First-principles data

r²SCAN gives Sc3GaO6 (Cmc21) a ∂E_g/∂p of 8.9 meV/GPa, a calculated volumetric deformation potential of the energy gap of -1.53 eV, a calculated dE_g^dir/d ln V of -0.60 eV and a B of 172 GPa.

r²SCAN gives monoclinic SrAlOsO₅ (C2/c) a spacing between the uppermost valence band and the next one of like spin of 0.00 eV.

r²SCAN gives monoclinic Sr₃Ca₂Si₂N₆ (C2/c) an elastic constant C11 of 189 GPa, an elastic constant C12 of 76.0 GPa, an elastic constant C13 of 50.5 GPa, an elastic constant C22 of 122 GPa, an elastic constant C23 of 68.7 GPa and an elastic constant C33 of 183 GPa.

r2SCAN+rVV10 shifted to the HSE06 gap predicts that tetragonal FrRbH₂ (P4/mmm) has an index of refraction at 589 nm for light polarized perpendicular to the c-axis of 1.78 and a refractive index n in the crystallographic c direction at λ = 589 nm of 1.77.

r²SCAN predicts that Hf2Ir3Si (R-3m) has a bulk elastic modulus of 252 GPa.

r2SCAN+rVV10 predicts that C9H6O3W (P21/m) has an electron effective mass m_e* at 20° to [101̄] of 1.7 m₀, an electron effective mass along b of 2.2 m₀ and an electron effective mass m_e* at 13° to [101] of 4.1 m₀.

r²SCAN predicts that Ag2AuTe3 (Immm) has an Ag 4d orbital occupancy per atom of 9.8, a silver 4d band centre (filled states only, Fermi level at zero) of -4.50 eV, an Au 5d orbital occupancy per atom of 9.6, a gold 5d band centre (filled states only, Fermi level at zero) of -4.63 eV, a Te 5s orbital occupancy per atom of 1.9 and a tellurium 5s band centre (filled states only, Fermi level at zero) of -11.50 eV.

HSE gives tetragonal Cs₃MoF₈ (I4̄2m) a size of the largest magnetic moment inside any molybdenum atomic sphere of 0.60 Bohr magnetons.

r2SCAN+U+rVV10 predicts that triclinic Rb₃TiCl₆ (P1̄) has a VB effective density of states at 300 K of 6.6e+20 per cm³, a spacing between the uppermost valence band and the next one of like spin of 1.69 eV and an E_VBM − E_VBM(opposite spin) of 1.78 eV.

r²SCAN gives orthorhombic Au₃Ga (Cmcm) a N_5d(E_F) of Au in states/(eV·Au atom) of 0.071, a N_4s(E_F) of Ga in states/(eV·Ga atom) of 0.13 and a N_4p(E_F) of Ga in states/(eV·Ga atom) of 0.25.

HSE gives triclinic C₄H₆N₄O₄ (P1̄) a calculated electronic band gap of 4.15 eV.

r²SCAN predicts that MgHf2Zr6 (P-6m2) has a hyperbolic bandwidth of 0.00 eV and an average imaginary part of the interband relative permittivity (800–2500 nm) of 49.

r²SCAN gives orthorhombic BaAsO₂Cl (Cmcm) a calculated electronic band gap of 3.42 eV.

r²SCAN predicts that monoclinic KLa(CO₃)₂ (C2/c) has an electron effective mass m* of 3.50 m₀.

r2SCAN+U predicts that monoclinic La₃VO₅(OH)₃ (P2₁/m) has a La 5d orbital occupancy per atom of 1.1, a normalized first moment of the occupied La 5d projected density of states about the VBM of -4.17 eV, a La 4f orbital occupancy per atom of 0.2, a normalized first moment of the occupied La 4f projected density of states about the VBM of -3.29 eV, a V 3d orbital occupancy per atom of 3.0 and a normalized first moment of the occupied V 3d projected density of states about the VBM of -3.67 eV.

r²SCAN gives tetragonal CaAu₆Ge₂ (P4/mmm) an elastic constant C11 of 136 GPa, an elastic constant C12 of 67.2 GPa, an elastic constant C13 of 105 GPa, an elastic constant C33 of 140 GPa, an elastic constant C44 of 27.4 GPa and an elastic constant C66 of 0.6 GPa.

GW (G0W0 from r2SCAN) predicts that orthorhombic BaSrTa₂O₇ (Immm) has a calculated E_g (direct) of 4.72 eV, a Z(VBM) of 0.76, a QP renormalization factor Z_CBM of 0.82, a calculated band-gap energy (incl. SOC) of 4.20 eV and a calculated minimum direct band gap with spin-orbit coupling of 4.68 eV.

r2SCAN shifted to the HSE06 gap gives monoclinic AgBi₅Nb₄O₁₈ (Cm) a long-wavelength refractive index of 2.31, an ε_inf of 5.35, a refractive index at 589 nm of 2.39, an optical anisotropy Δn in the long-wavelength limit of 0.031, a refractive-index anisotropy at 589 nm of 0.034 and an Abbe's number of 24.

r²SCAN predicts that tetragonal Ta₂Nb₅Ga (I4/mmm) has a Ga 4p orbital occupancy per atom of 2.4 and a gallium 4p band centre (filled states only, Fermi level at zero) of -2.67 eV.

r²SCAN gives hexagonal yttrium indate (P6₃/mmc) a hole eff. mass (ab plane) of 3.0 m₀ and a hole effective mass along the c axis of 2.0 m₀.

r2SCAN+U predicts that orthorhombic BiNiB₃O₇ (Aem2) has an n-type DOS effective mass of 0.73 m₀, a CB effective density of states at 300 K of 1.6e+19 per cm³, a ΔE to next CB (same spin) of 1.00 eV, a hole effective mass m_h* of 7.4 m₀, a DOS effective mass m*_DOS (holes) of 8.9 m₀ and a VB effective density of states at 300 K of 6.6e+20 per cm³.

HSE predicts that rhombohedral Na₃SnCl₆ (R3) has a size of the largest magnetic moment inside any tin atomic sphere of 0.27 Bohr magnetons.

r2SCAN+rVV10 shifted to the HSE06 gap gives hexagonal RbSnAs (P6₃mc) a calculated absorption onset energy minus bandgap of 0.19 eV, a threshold energy for direct absorption of 10 per micrometer of 2.13 eV, a coefficient of direct absorption for 589 nm light of 9.8 per μm and a photovoltaic efficiency limit of a 0.5 μm film from direct optical transitions of 20.4 %.

r2SCAN+rVV10 gives Pm2Br5 (P21/m) an electron effective mass m* of 1.80 m₀.